wurtzite AlN, carbon substituting for nitrogen next to sulfur substituting for nitrogen, charge 0, Cs symmetry, atom: the defect's C, with 4 Al as neighbours by DFT-r2SCAN => largest wavenumber from the one-atom partial Hessian (rest of the lattice frozen) 784 cm^-1, Einstein wavenumber along the intermediate principal axis (all other atoms fixed) 779 cm^-1, Einstein wavenumber along the softest principal axis (all other atoms fixed) 719 cm^-1
bilayer GaSe (parallel, AbbA BccB → AbbA CaaC sliding), at -4% biaxial strain, sites lettered from the bottom, anions in capitals by optB86b-vdW (remark: not checked against measurements) => lattice parameter fixed to that of the isolated monolayer at the same strain 3.622 angstrom, shift in the vacuum electrostatic potential step, Δ(V_above − V_below) 40.8 mV, switchable P_2D (half the absolute change in vertical dipole per area) 0.181 pC/m, 2D elastic tensor component C11 of one layer 96.9 N/m, 2D elastic tensor component C12 of one layer 28.1 N/m
the reaction TiF2* + H* → TiF* + HF* on Si/Ti-terminated C54-TiSi2(131) (axes a < b < c) by r²SCAN+rVV10//rev-vdW-DF2 (remark: this method puts whole depositions too far uphill) => ΔEr (each adsorbed species calculated separately) 2.40 eV
gaseous MnI2, name: manganese diiodide by G0W0@ωB97X-D3(BJ)//ωB97X-D3(BJ) (remark: not checked against measurements) => IE of occupied level 7, numbered from the top with degenerate levels merged 11.9 eV, IE of occupied level 8, numbered from the top with degenerate levels merged 14.1 eV, IE of occupied level 9, numbered from the top with degenerate levels merged 14.2 eV, IE of occupied level 10, numbered from the top with degenerate levels merged 20.8 eV, IE of occupied level 11, numbered from the top with degenerate levels merged 21.0 eV
one Ga atom on suspended single-layer 1T-ZrS2 with a closest-spaced pair of V_S, one per face, at the transition state for passing through by r²SCAN+rVV10 => distance from the sheet's mid-plane 0.01 angstrom, Bader effective charge of Ga, positive for electron loss -0.37 e, shortest Ga-Zr distance 2.61 angstrom, deformation energy of the sheet 1.19 eV
Al(CH3)2Cl on the Al/Ni-terminated (110) surface of NiAl at an initial CH3 coverage of 7.5 nm⁻², 0.94 nm² cell by optB88-vdW//rev-vdW-DF2 (remark: the same calculation in rev-vdW-DF2 missed its lab check on clean surfaces; an adsorbed state may be short-lived; the layer has a lower arrangement that the search missed) => adsorption energy E_ads (negative = bound) -0.71 eV
alpha-quartz SiO2, sulfur substituting for oxygen next to tin substituting for silicon, net spin 0 μB at charge +2 and 1 μB at charge +1, in a metastable form at charge +2 by HISS (remark: it has rearranged away from the named sites; one charge is never the lowest (negative U); this method missed its lab check) => (+/2+) CTL above the VBM 1.04 eV, (+/2+) CTL below the CBM 7.94 eV
ZrHfO4 in P21, bromine substituting for oxygen, an ordered alloy, on the 2a site with 2 Zr + 1 Hf + 1 O neighbours at a mean 2.21 Å by r²SCAN with HSE06 band edges + a polaron self-interaction correction (remark: this method missed its lab check on levels) => 0–0 transition energy for hole capture starting from charge state 0 4.75 eV, dFC (hole capture, initial charge state 0) 0.67 eV, ⟨ħω⟩ (h⁺ capture, initial q = 0) 68 meV, S (Huang–Rhys, lower bound) for h⁺ capture at q = 0 9.8, classical barrier ΔEb for non-radiative hole capture in the 0 charge state 6.18 eV, emission linewidth at room temperature for hole capture by the 0 charge state 0.54 eV
V_N–O complex near the Si3N4/polar GaN interface, 1.5 Å into the amorphous Si3N4 from interface 1, the Ga face, (0001), of GaN against Si3N4 by HISS (remark: one site in one model; a metastable level in HSE06; the defect moves or rebonds away from this site; the same calculation in HSE06 missed its lab check) => thermodynamic charge-state transition energy (+1/0) from the valence band top of GaN 3.60 eV
amorphous In-Zn mixed oxide with a molar In-to-Zn ratio of 2:1, In atom (neighbours O at 2.05, 2.22, 2.22, 2.23 and 2.60 Å; H at 1.88 Å; nearest metal In at 3.18 Å; 1.88 Å from the defect) at an O vacancy holding one H (charge +1; as H on metal; the missing O was bonded to 3 In and 1 Zn; nearest metals In at 2.1 Å, In at 2.2 Å, In at 2.5 Å, Zn at 2.7 Å and In at 3.6 Å) by DFT-r2SCAN (remark: such values missed their lab check, which had only other elements; a learned potential made the glass; includes a lasting rearrangement of the glass) => quadrupole coupling constant C_Q of ¹¹⁵In -251 MHz, EFG asymmetry parameter η 0.36
amorphous In-Ga-Zn oxide (In:Ga:Zn = 10:1:1), O atom (bonded to 1 In and 3 Zn; to 2 In and 2 Zn without the defect; 3.12 Å from the defect) at an O vacancy holding one H (charge -1; as H on metal; the missing O was bonded to 4 In; nearest metals In at 2.0 Å, In at 2.4 Å, Zn at 2.6 Å, In at 2.8 Å and In at 2.8 Å) by HSE06 on r²SCAN geometries (remark: such values missed their lab check; a learned potential made the glass; it may ionize in a larger cell; metals trap two of the electrons, and in HSE06 such forms are almost never as stable as charge +1; includes a lasting rearrangement of the glass) => nuclear quadrupole coupling constant C_Q of ¹⁷O -0.90 MHz
monoclinic HfO2, lutetium substituting for hafnium next to an oxygen vacancy, charge 0, spin 1/2, on the O site with 3 Hf at a mean 2.08 Å, about C1 symmetry, nucleus: Hf with 6 O at 2.03 to 2.22 Å, with the most spin by r²SCAN on HSE06 geometries (remark: hardly checked against measurements for such a metal; the orbital term is left out, and may be large; the isotropic part lacks core polarization) => ¹⁷⁷Hf Fermi contact hyperfine interaction 176 MHz, axial part (A∥ − A_iso)/2 of the ¹⁷⁷Hf hyperfine tensor 13.3 MHz
Ru/o-ZrO2/Ru stack in short circuit ((111)-oriented Pca2_1 film, (0001)-oriented metal), 6 cation planes thick, hcp Ru strained to fit the film, abrupt single-domain model, polarization counted from cubic fluorite, with 1/2 F added for each outermost cation at its top interface, polarized toward the top interface by PBEsol on r²SCAN+rVV10 geometries (remark: not checked against measurements; rough, as the potential in the film isn't linear; the film became distorted at an interface) => ΔΦBn (top interface, vs. stoichiometric interface) 0.09 eV
reaction Co(iPr-amd)2* → Co(iPr-amd)* + iPr-amd* on Si-terminated CoSi2(111) precovered with 6.1 Co per nm², 1.49 nm² cell, iPr-amd: N,N'-diisopropylacetamidinate by harmonic transition-state theory on RPBE//rev-vdW-DF2 (remark: DFT didn't follow the whole path; may be too fast, as any rise to the separated fragments isn't counted; may be bound too weakly, as this method favours another spin) => common logarithm of the reaction probability per molecule striking the surface from the gas at 300 °C -12.7
amorphous In-Zn mixed oxide with a molar In-to-Zn ratio of 5:1, O atom (neighbours Zn at 1.94 Å (which has 4 O), In at 2.02 Å (6 O), In at 2.08 Å (6 O)), defect-free, quenched sample 3, 1 eV broadening, energy scale calibrated to ZnO's measured peak by r²SCAN with a full core hole (remark: not checked against measurements; a learned potential made the glass) => σ_peak (O K-edge absorption, 1st of 3 peaks) 0.81 Mb, O K-edge XAS intensity at the top of peak 2 of 3 (as a cross section) 0.73 Mb, oxygen K-edge X-ray absorption cross section at peak 3 of 3 0.39 Mb
intermediate of the gas-phase oxidative addition Pt(acac)2 + CH4 → PtH(acac)2(CH3), singlet, with both the old and the new bonds; acac: acetylacetonate by r²SCAN-D4//ωB97X-D3(BJ) (remark: not checked against measurements) => enthalpy relative to the separated reactants at 298 K 152.9 kJ/mol